SG4 gives C20H10N4O2 (space group P-1, #2) (at 3 GPa) a m_h* (harmonic average over directions) of 2.482 m_0.
PBEsol+SOC gives CrCl2 (space group Cmc21) (remark: not the ground state) a calculated E_gap of 0.50 eV.
PBEsol predicts that MnMg3N2O (space group P4/mmm, #123) has a net magnetic moment μ of 0.39 Bohr magnetons per atom.
r2SCAN+D4 gives Ca4BaTe3Se2 (space group Cm, #8) (+2.4% (010) biaxial strain) (remark: doubtful) an electron effective mass m* of 0.40 m_0.
GFN1-xTB (tight binding) gives Al3Ga2BAs6 (space group Cm, #8) (+1.2% (010) biaxial strain) a mean atomic volume of 21.2 Å³ per atom.
r²SCAN gives ZrMnO4 (space group P21/c) (at 3 GPa) a unit cell dimension a of 5.473 Å, a b of 4.656 Å, a unit cell dimension c of 5.470 Å, a mass density of 5.380 g cm⁻³, a mean NN distance of 1.915 Å and a distance from oxygen to the closest atom in its first coordination shell of 1.857 Å.
r²SCAN gives Al3Ga4P3Sb4 (space group R3m, #160) ((0001) biaxial strain, ε_∥ = +1.6%, ε_⊥ = 0) a calculated E_gap of 0.00 eV.
PET-OMat-S (machine-learned potential) predicts that CuNi6Fe (space group P4/mmm, #123) has a modulus of rigidity (Hill average) of 89.24 GPa, an aggregate Young's modulus Y (VRH) of 230.9 GPa, a C11 of 256.5 GPa, a C12 of 150.9 GPa, a C13 of 152.7 GPa and a C33 of 255.1 GPa.
GLLB-SC predicts that Al8GaInAs4P6 (space group Pm, #6) (-0.75% (001) biaxial strain) has a m_h* (harmonic average over directions) of 0.333 m_0.
rev-vdW-DF2 predicts that RuO4 (ruthenium tetroxide) (space group C2/c, #15) (-2% (001) biaxial strain) has a total energy per atom referenced to zero strain of 1.777 meV per atom and a ⟨σ_∥⟩ (tension positive) of -0.665 GPa.
AM05 predicts that InTi5 (space group Cmmm, #65) (ε = +1.5% along [010], all other strain components zero) has a near-Fermi-level density of states (DOS, window half-width ≈ 0.2 eV) of 1.396 states/eV per atom.
PBEsol predicts that ScC2 (space group C2/m, #12) has a mean atomic volume of 10.9 Å³ per atom.
HSE06 predicts that Ni3P2 (space group P-4m2, #115) (at the lattice parameters of Rh3P2) has a calculated E_gap of 0.00 eV.
MS1 gives SnAu2Mn (space group Fm-3m, #225) a near-Fermi-level density of states (DOS, window half-width ≈ 0.2 eV) of 0.252 states/eV per atom, an average Fermi velocity of 9.514 10⁵ m/s, a spin polarization P close to the Fermi level of -34.46 % and a maximum spin magnetic moment on a single atom of 4.163 Bohr magnetons.
PBEsol predicts that ZnIr2Fe (space group P4/mmm, #123) (+3% (001) biaxial strain) has a mean atomic volume of 13.3 Å³ per atom.
PBEsol gives KH2PO3Te (space group Cm, #8) a mean atomic volume of 16.3 Å³ per atom.